crystal  system  functional  remark  result
non-crystalline SiO2 carrying 4.1 OH per nm² of surface  C atom (in C2H2; bonded to H and C, and to Si of the surface) of reacted C2H2 (inserted into a surface Si-O bond), adsorbed at an areal density of 0.69/nm²  r2SCAN+rVV10  one small patch, and a learned potential made the glass; the surface is metastable, as it has a lower form; other products may be lower  C–H bond length 1.09 angstrom; length of the C–C bond 1.34 angstrom; d(C–Si_surf) 1.84 angstrom; perpendicular height above the outermost heavy atom of the adsorbate-free substrate -0.4 angstrom
bare (111)-oriented iridium surface  C atom (in C4H10NSi; bonded to 3 H and C; one of 2 alike) of reacted SiH3(NEt2) (split into C4H10NSi (on Ir) and 3 × H (on Ir)), adsorbed at an areal density of 0.98/nm²  r2SCAN+rVV10  other products may be lower  C–H bond length 1.09 angstrom; length of the C–C bond 1.52 angstrom; perpendicular height above the outermost heavy atom of the adsorbate-free substrate 4.2 angstrom
Ru(0001), with a quarter layer of O in hcp hollows (2×2)  C atom (bonded to H and 2 N; C-N 1.34 Å) of intact adsorbed 1,2,4-triazole, coverage 0.99 per nm²  r2SCAN+rVV10  -  C–H bond length 1.08 angstrom; perpendicular height above the outermost heavy atom of the adsorbate-free substrate 1.9 angstrom